Calculated properties

Compound; Symmetry; Case; Method; Remark; Result
bare W(110); -; "reaction HfCp(OMe)3 → Hf(C5H5)(OMe)2* + OMe* (HfCp(OMe)3 = (cyclopentadienyl)trimethoxohafnium) at a full inhibitor layer of (dimethylamino)trimethylsilane (bound by SiMe3(NMe2) → SiC5H14N* + ½ H2; 2.0 per nm²), 1.48 nm² cell, gas at 10 Pa"; transition-state theory on optB88-vdW//r2SCAN+rVV10; "not checked against measurements; from a constrained structure, not a true saddle; its electronic state is in doubt; the inhibitors move aside, over an unknown barrier; with estimated vibrations"; log10 of the rate constant from the adsorbed state in s⁻¹ at 250 °C -11.1
gaseous BFCl; -; name: chlorofluoroboron; ωB97M-V without VV10//ωB97X-D3(BJ); -; dipole moment 0.17 D
clean (0001) surface of ruthenium in comparison with amorphous SiO2 bearing 4.1 OH per square nanometer; -; "initial uptake of tricarbonyl(1,3-cyclohexadiene)ruthenium after the inhibitor (dimethylamino)trimethylsilane (100 Pa; a layer with a one-molecule gap in each cell wherever it stays), precursor at 10 Pa"; transition-state theory on rev-vdW-DF2//r2SCAN+rVV10 (no better than guessing on published processes); "this method missed its lab check on sticking probabilities; first steps on ideal surfaces, not a film's selectivity; one patch of a glass that a learned potential made; the limits are for a further step that takes 1 s or no time; the slab has a lower form; this approach missed its lab check on selectivity; uptake on Ru(0001) may be too high; uptake on SiO2 is rough"; "lower limit of log10 of the uptake-rate ratio Ru(0001)/SiO2 at 150 °C 18.8; lower limit of log10 of the uptake-rate ratio Ru(0001)/SiO2 at 250 °C 16.0; upper bound of log_10(r_Ru(0001)/r_SiO2), r = uptake rate, at 150 °C 23.4; upper bound of log_10(r_Ru(0001)/r_SiO2), r = uptake rate, at 250 °C 22.6"
fourth transition state in the aqueous cleavage of the Si-O bond of Si(OH)2F-OSi(OH)3 (a cluster model of SiO2) by water (helped by H2SO4); -; "3 further explicit waters, etchant at 1 mol/L, its parts already together, associative path; at this point: Si-O breaks"; B3LYP-D4/C-PCM; -; "r(Si–O_leaving) 2.219 Å; absolute value of the imaginary frequency 108 cm⁻¹"
Y5Al3C4 (yttrium aluminum carbide); P4/mbm; r2SCAN structure; r2SCAN + Boltzmann transport with a constant mean free path; this method missed its lab check; "1/(e·abs(mean R_H)) at 295 K 0.835 ×10²² cm⁻³; Hall mobility per nm of mean free path at 295 K 2.34 cm²/(V s)"
MoO((CH3)3CN) adsorbed on Mo(110); -; -; RPBE//rev-vdW-DF2; "the same calculation in rev-vdW-DF2 missed its lab check; a ligand is bound by another atom than usual"; energy of formation from Mo(s), CH4(g), NH3(g), H2O(g) and H2(g) 2.55 eV
a-In-Ga-O (In:Ga = 1:2) containing an Cl_i defect; -; charge -1, as a chloride ion, with Cl bonded to Ga at 2.27 Å, Ga at 2.61 Å; r2SCAN meta-GGA; a learned potential made the glass; "highest harmonic wavenumber of the defect with the host atoms frozen 305 cm⁻¹; net charge on that Cl (Bader partitioning) -0.66 e"
the reaction COOH* → CO* + OH* on Si-terminated tetragonal MoSi2(112); -; -; r2SCAN+rVV10//rev-vdW-DF2; the same calculation in rev-vdW-DF2 missed its lab check; E_a from the adsorbed reactant 0.82 eV
B20 CoSi(001) / 7 atomic planes of Ti-terminated rock-salt TiN(111) / B20 CoSi(001) junction; -; listed from the bottom up, matched at 5:12:5 surface cells, strained by up to 2.4%, each crystal's close-packed rows turned from the last one's by 7° then 7°; r2SCAN + Landauer transport; "this method missed its lab check on sharp joins of pure metals; an idealized interface; may not be converged; sensitive to the cell, as the crystal has few channels"; "specific resistance (resistance × area) 58.9 fΩ m²; ⟨R⟩, average electron reflection probability 79.1 %; Landauer conductance per unit area 0.01341 ×10¹⁵ S/m²"
monoclinic Ga2O3; -; W(Ga) center, on the Ga site with 6 O neighbours at a mean 2.00 Å, net spin 1 μB at charge +2 and 2 μB at charge +1; DD-r2SCAN; "the carrier changes its orbital on the way; from an extrapolated curve; such barriers missed their lab check, and real ones can be far lower"; height of the crossing point above the initial-state minimum in the configuration coordinate diagram, electron capture at q = +2 0.21 eV
gaseous Sn(SH); -; name: (sulfanyl)tin; ωB97M-V//ωB97X-D3(BJ); not checked against measurements; "vertical IP 7.05 eV; adiabatic IP 7.01 eV; EA_v 0.96 eV; electron affinity (adiabatic) 1.11 eV; anion VDE 1.18 eV"
gas-phase reaction BCl2(NHEt) → BCl2(NH2) + C2H4; -; -; ωB97M-V//PBE0-D3(BJ); not checked against measurements; "single-step enthalpy barrier at 298 K 343.3 kJ/mol; Gibbs free energy of activation at 298 K and 1 bar (one step) 342 kJ/mol; Gibbs free energy of activation at 500 K and 1 bar (one step) 341 kJ/mol; Gibbs free energy of activation at 700 K and 1 bar (one step) 340 kJ/mol"
isolated neutral Ni–Ta diatomic system; -; lowest electronic state found, head-on collision, by centre-of-mass energy; scalar-relativistic r2SCAN; not checked against measurements; "r_min(E = 300 eV) 0.847 Å; r_min(E = 1000 eV) 0.643 Å; r_min(E = 3000 eV) 0.4691 Å"
CF2CCHCCF adspecies on the Al termination of CuAl2(001) (theta phase); -; -; rev-vdW-DF2; -; "closest C(ads)–Al(surf) contact 1.99 Å; longest F–C bond in the adsorbed species 1.41 Å; longest C–C bond in the adsorbed species 1.51 Å; C–H bond length in the adsorbate 1.10 Å"
polar orthorhombic (Pca21) HfO2 with Y on 6.25% of the cation sites, compensating vacancies on 1.56% of the O sites and uncompensated vacancies on 3.12% of the O sites; -; stress-free, one quasi-random Hf30Y2O61 cell; DFT-LDA; "not checked against measurements; an electronic state is unsure"; "mean static dielectric constant at fixed strain 21.3; mean optical dielectric constant 5.57; static k value along the long a-axis at fixed strain 19.4; ε_22^S (static) 22.8; static dielectric constant parallel to the polarization axis c at constant strain 21.8"
the gas-phase dissociative ionization e⁻ + NbO(OH)2 → Nb(OH)2⁺ + O + 2 e⁻; -; -; PBE0-D3(BJ)//ωB97X-D3(BJ); not checked against measurements; 0 K thermochemical threshold energy 14.17 eV
Er-doped rocksalt AlN with 50% of the cation sites substituted; -; stress-free, one quasi-random Al24Er24N48 cell; DFT-LDA; "the same calculation in HSE06 missed its lab check; 4f levels left out"; calculated band gap (counting any defect levels) 0.99 eV
amorphous silicon oxycarbide with 9% C and no H (modelled as Si42C10O64); -; reaction Si-O + HCl → Si-Cl + H-O of one molecule with one Si-O bond, at one 1.7 Å bond picked for a low transition state, with the attacked Si bonded to 3 O and 1 C, and the leaving O to 2 Si at an angle of 125° to the bond; r2SCAN+rVV10; "this method missed its lab check on reaction energies; the glass is a bond-switching model"; "reaction free energy ΔG (T = 25 °C, p = 1 bar for each gas) -0.41 eV; reaction free energy ΔG (T = 400 °C, p = 1 bar for each gas) 0.17 eV; reaction free energy ΔG (T = 900 °C, p = 1 bar for each gas) 0.90 eV"
slab model of the orthorhombic Pbcn Hf0.5Zr0.5O2 (111) surface (free-standing, 5 cation layers); -; indexed on a 4.9 × 5.7 × 5.2 Å cell, Hf and Zr in alternate planes, with 4 H2O taken up on each face per 48 Å² cell; one-shot HSE06 on r2SCAN+rVV10 orbitals and geometries; "not checked against measurements; some molecules are loosely bound and turn easily; sensitive to the arrangement of H; the k-mesh can miss a band edge"; "higher of the two faces' vacuum levels minus the valence band edge energy 8.07 eV; IE (lower-E_vac face) 7.32 eV; electron affinity χ on the side with the higher vacuum level 1.75 eV; EA (lower-vacuum-level face) 1.00 eV; calculated band gap (counting any surface states) 6.32 eV"
Mo(HF)NF* dissociation to MoNF* + HF* on β-Mo2N(001) (Mo/N termination); -; -; RPBE//rev-vdW-DF2; "no saddle, as the path falls straight to the products; the top lies below the separated reactants or products"; proposed-path barrier height above the adsorbed initial state -0.18 eV
gas-phase reaction MnCp(CO)2(PMe3) → MnCp(CO)2 + PMe3; -; -; PBE0-D3(BJ); -; "Mn-P bond length to the leaving ligand in the reactant 2.187 Å; Wiberg-Mayer bond order to the leaving group (total) 0.64; relaxed bond stiffness (inverse compliance) of the bond being cleaved 196 N/m; net charge on the dissociating ligand in the undissociated reactant from Bader analysis 0.21 e; D_e to unrelaxed fragments 252 kJ/mol"
amorphous SiO2 surface bearing 1.4 free OH groups per square nanometer; -; etch step (*O)3Si(OH) + HF(g) → (*O)3SiF + H2O(g) (HF replacing OH), at the Si that starts bonded to O at 1.62, O at 1.64, O at 1.64 and O at 1.66 Å, whose 1.62 Å bond breaks, 1.45 nm² cell; RPBE//r2SCAN+rVV10; "r2SCAN+rVV10 missed its lab check on barriers; one patch of a glass that a learned potential made; one site of one small amorphous model; other bonds change too; the surface is metastable, as it has a lower form"; "E_a (from the adsorbed state) 1.17 eV; transition-state energy minus the sum of the isolated reactant energies 1.12 eV; energy barrier for the back reaction from the adsorbed product complex 1.43 eV"
an isolated pair of neutral Se and Zr atoms; -; lowest electronic state found, classical scattering by the repulsive part of the potential, by centre-of-mass energy; scalar-relativistic MP2; "not checked against measurements; less sure, as one determinant describes the pair poorly"; "momentum transfer cross-section σ_mt at a collision energy of 100 eV 4.66 Å²; momentum transfer cross-section σ_mt at a collision energy of 300 eV 2.86 Å²; momentum transfer cross-section σ_mt at a collision energy of 1000 eV 1.50 Å²; momentum transfer cross-section σ_mt at a collision energy of 3000 eV 0.803 Å²"
C on S's site beside a vacancy of S across the layer in free-standing monolayer 2H-MoS2; -; -; dielectric-dependent range-separated hybrid r2SCAN; -; "most stable charge state for E_F at midgap 0.00 e; maximum stable defect charge q_max 1 e; q_min (stable charge states) -1 e"